Computed values

* orthorhombic Au₇Rb₃ (Cmmm): r2SCAN modulus of rigidity 17 GPa, Young's modulus (Y) 47 GPa